Calculated properties

optB88-vdW//rev-vdW-DF2 predicts that the reaction Ru(Me-amd)* → Ru(CH3NC(CH2)NCH3)* + H* on Ru(10-11) (Me-amd: N,N'-dimethylacetamidinate) (remark: this method puts whole depositions too far uphill) has a reaction energy for separately adsorbed reactants and products of -0.31 eV. optB88-vdW//rev-vdW-DF2 predicts that the dissociation of MoO(acac)* into Mo(acac)* and O* on Mo(110) (acac: acetylacetonate) (remark: this method puts whole depositions too far uphill) has a reaction energy for separately adsorbed reactants and products of 0.24 eV. optB88-vdW//rev-vdW-DF2 gives Al(CH3)Br2* → AlBr2* + CH3* on Al/Sc-terminated Al3Sc(111) (remark: this method puts whole depositions too far uphill) a reaction energy for separately adsorbed reactants and products of 0.36 eV. optB88-vdW//r²SCAN+rVV10 gives the reaction Mo(CO)5* + H2 → Mo(CO)5(H2) (which leaves the surface) on β-Si3N4(0001) with 6.0 OH and 6.0 NH per nm², carrying the product of Mo(CO)6 → Mo(CO)5* + CO (1.50 nm² cell) (remark: not checked against measurements; the slab has a lower form) an adsorbed-product state energy with respect to the isolated reactants of 0.01 eV, a reaction energy between isolated reactants and isolated products of 0.64 eV and a desorption energy of the gaseous by-product of 0.63 eV. RPBE//rev-vdW-DF2 predicts that the reaction W((CH3)3CN)* + O* → W(CH3C(CH2)(CH3)N)* + OH* on W(110) (remark: this method puts whole depositions too far uphill; a bond is so stretched that an adsorbate may be little more than its pieces; a ligand is bound by another atom than usual) has a reaction energy for separately adsorbed reactants and products of 1.13 eV. rev-vdW-DF2 gives the reaction Al(C2H5)2(Cp)* → Al(C2H5)2* + (Cp)* on Al/Rh-terminated RhAl(110) (remark: this method puts whole depositions too far uphill) a reaction energy for separately adsorbed reactants and products of 0.10 eV. HSE06-D3(BJ)//r²SCAN+rVV10 gives the reaction O-H* + O-Hf(MeCp)2(OMe)* → (O)2Hf(MeCp)2* + MeOH (later ligand exchange; following O-H* + Hf(MeCp)2Me(OMe) → O-Hf(MeCp)2(OMe)* + CH4; the grafted Hf is bonded to one O of the surface) on amorphous SiO2 with 4.1 OH per nm² (1.45 nm² cell) (remark: not checked against measurements; one patch of a glass that a learned potential made) an overall reaction energy, products separated of 1.00 eV, a reaction energy including product desorption, at the best site found of 0.58 eV, a reaction energy ΔE before by-product desorption, products adsorbed of 0.69 eV and a desorption energy of the gaseous product of 0.31 eV. rev-vdW-DF2//r²SCAN+rVV10 gives the reaction [C2H5O]* + HfCl4 → Cl* + [C2H5O]HfCl3 at a full inhibitor layer of ethanol (bound by EtOH → C2H5O* + ½ H2; 6.7 per nm²), less one molecule per cell, on bare TiN(100) surface (1.78 nm² cell) (remark: not checked against measurements) a reaction energy between isolated reactants and isolated products of 0.17 eV. rev-vdW-DF2 predicts that CH2C* → CH2* + C* on Si-terminated tetragonal MoSi2(112) (remark: not checked against measurements; the surface itself rearranges) has a reaction energy for separately adsorbed reactants and products of 0.84 eV. r²SCAN+rVV10//rev-vdW-DF2 predicts that the reaction AlH2(Cp)* → AlH(Cp)* + H* on Al-terminated Al3Ta(110) (remark: this method puts whole depositions too far uphill) has a reaction energy for separately adsorbed reactants and products of 0.83 eV. RPBE//rev-vdW-DF2 gives the formation of SiF3* and an adsorbed fluorine atom from SiF4* on silicon-terminated C49-type TiSi2(021) (Miller indices for a < c < b) (remark: not checked against measurements) a reaction energy for separately adsorbed reactants and products of -0.07 eV. r²SCAN+rVV10 gives the reaction SiHCl* → Si* + HCl(g) (elimination from an adsorbed fragment; the group's Cl leaves with one of its own H atoms) bridging neighbouring atoms of two dimers in one row (Ge and Ge) on Si(001)-(2×1) with first-layer atoms of Ge and all other surface sites capped by H (2.36 nm² cell) (remark: not checked against measurements) an overall reaction energy, products separated of 2.07 eV, a reaction energy ΔE before by-product desorption, products adsorbed of 1.87 eV and a desorption energy of the gaseous product of 0.19 eV. r²SCAN+rVV10 gives the etch step (*Si)2(*SiH)CH + F2(g) → (*Si)2CHF + *SiHF (F2 breaking the C-Si dimer bond; C in place of the reacting Si atom) on Si(100)-(2×1):H with one H per dimer atom (1.18 nm² cell) (remark: not checked against measurements; the product probably lies well above its usual form) a ΔE (separated reactants → product) of -6.34 eV. r²SCAN+rVV10 predicts that the reaction Mo(MeCp)(CO)2(NO) → Mo(MeCp)(CO)(NO)* + CO* (Mo(MeCp)(CO)2(NO) = dicarbonyl(methylcyclopentadienyl)(nitrosyl)molybdenum) on bare Cu(111) (0.88 nm² cell) (remark: not checked against measurements) has an adsorbed-product state energy with respect to the isolated reactants of -1.84 eV. rev-vdW-DF2 gives the decomposition AlH(CH3)2F* → AlH(CH3)2* + F* over Al-terminated γ-TiAl(110) (remark: this method puts whole depositions too far uphill) a reaction energy for separately adsorbed reactants and products of 0.27 eV. r²SCAN+rVV10 predicts that the reaction SiH2Cl* → SiH2* + Cl* (decomposition of an adsorbed fragment; the group's Cl moves to a surface Ge atom that is three or more bonds from its site, and its Si atom bonds to a surface Ge atom that is two bonds from its site) at the two atoms of one dimer (Ge-SiH2Cl and Sn-Cl) on (001)-(2×1) surface of Ge, clean away from the reaction site (2.56 nm² cell) (remark: not checked against measurements) has an energy of reaction to the product, lowest-energy site found of 0.01 eV. optB88-vdW//rev-vdW-DF2 gives the reaction AlH3Cl* + RuCl3* → RuHCl3* + AlH2Cl* on Al-terminated RuAl(100) (remark: this method puts whole depositions too far uphill; a bond is so stretched that an adsorbate may be little more than its pieces) a reaction energy for separately adsorbed reactants and products of -0.21 eV. r²SCAN+rVV10//rev-vdW-DF2 gives the reaction Ir(hfac)(CO)* → Ir(hfac)* + CO* on Ir(111) (hfac: hexafluoroacetylacetonate) (remark: this method puts whole depositions too far uphill) a reaction energy for separately adsorbed reactants and products of 0.15 eV. r²SCAN+rVV10 gives the reaction H* + H* → H2(g) (recombinative desorption) at an adatom and the nearest rest atom (N-H and Al-H) on H-covered AlN(0001)-2×2 with N adatoms (1.00 nm² cell) (remark: not checked against measurements) an energy of the separated products relative to the initial state of 2.95 eV, a reaction energy (to the adsorbed products, before desorption) of 2.76 eV and a desorption energy of the gas-phase product of 0.19 eV. optB88-vdW//rev-vdW-DF2 gives the surface reaction Si3H8* → SiH3SiH2SiH2* + H* on the Ni-terminated δ-Ni2Si(100) surface (axes b < a < c) (remark: not checked against measurements; an adsorbate has partly split) a reaction energy for separately adsorbed reactants and products of -0.48 eV. r²SCAN+rVV10//rev-vdW-DF2 gives Zn(C2H5)* + RhF6* → Zn(C2H5)F* + RhF5* on Rh(111) (remark: this method puts whole depositions too far uphill; the energy of spin polarization is rev-vdW-DF2's; the slab's lower magnetic state isn't used) a reaction energy for separately adsorbed reactants and products of -1.80 eV. optB88-vdW//rev-vdW-DF2 gives the reaction Si(CH3)(OCH(CH2N(CH3)2)(CH3))* → SiOCH(CH2N(CH3)2)(CH3)* + CH3* on Ni(111) (remark: not checked against measurements) a reaction energy for separately adsorbed reactants and products of 0.41 eV. r²SCAN+rVV10 predicts that the reaction O-[C3H9Si]* + Ru(EtCp)2 → O-Ru(EtCp)* + [C3H9Si]EtCp (Ru(EtCp)2 = bis(ethylcyclopentadienyl)ruthenium) at a full inhibitor layer of (dimethylamino)trimethylsilane (bound by SiMe3(NMe2) + H* → SiC3H9* + C2H7N; 3.4 per nm²) on a-TiO2 with a surface OH coverage of 4.1 per nm² (1.46 nm² cell) (remark: not checked against measurements; one patch of a glass that a learned potential made) has an adsorbed-product state energy with respect to the isolated reactants of 2.52 eV and a reaction energy between isolated reactants and isolated products of 3.53 eV.